Calculated properties

1. rutile O2Sn in P42/mnm, pair made of substitutional N on the O site and a H interstitial defect: HSE (remark: N_O–H_i(+5) may not be converged; the host may rearrange around N_O–H_i(+5)) total magnetization for charge state q = +5 1 μB
2. HfO2 in Pca21, hafnium–oxygen divacancy: HSE (remark: the host may rearrange around v_Hf–v_O(+2); a lower state of v_Hf–v_O(+2) may be missing) total magnetization for charge state q = +2 0 μB
3. 2H-WSe2 in P63/mmc, vacancy of W next to a vacancy of W: HSE (remark: the host may rearrange around v_W–v_W(-1); another spin is within 0.1 eV) total magnetization for charge state q = -1 1 μB
4. c-Si, pair made of substitutional Al and substitutional Pt: HSE (remark: another spin is within 0.1 eV) total magnetization for charge state q = -1 0 μB
5. 4H-SiC in P63mc, As on Si's site next to P on Si's site: HSE total magnetization for charge state q = +2 0 μB, total magnetization for charge state q = 0 0 μB
6. hexagonal GeO2, pair made of substitutional P on the Ge site and an O vacancy: HSE (remark: P_Ge–v_O(+3) has rearranged away from the named sites; P_Ge–v_O(+3) may not be converged) total magnetization for charge state q = +3 0 μB
7. zircon-type HfO4Si, pair made of substitutional N on the O site and substitutional P on the Si site: HSE (remark: N_O–P_Si(+5) may not be converged) total magnetization for charge state q = +5 1 μB
8. β-N4Si3, pair made of substitutional B on the Si site and an O interstitial defect: HSE (remark: B_Si–O_i can rearrange into a lower defect) total magnetization for charge state q = -1 0 μB
9. HfZrO4 in Pc, Ta on Hf's site next to a vacancy of Hf, an ordered alloy: HSE (remark: the host may rearrange around Ta_Hf–v_Hf(0)) total magnetization for charge state q = 0 1 μB
10. monoclinic O2Zr, pair made of substitutional Ca on the Zr site and substitutional La on the Zr site: HSE total magnetization for charge state q = -3 0 μB
11. sapphire (Al2O3), pair made of substitutional Y on the Al site and substitutional Zn on the Al site: HSE total magnetization for charge state q = +1 2 μB, total magnetization for charge state q = 0 1 μB, total magnetization for charge state q = -1 0 μB
12. zinc-blende AlAs, pair made of substitutional Te on the As site and an As vacancy: HSE (remark: the host may rearrange around Te_As–v_As(-1); Te_As–v_As can rearrange into a lower defect) total magnetization for charge state q = -1 1 μB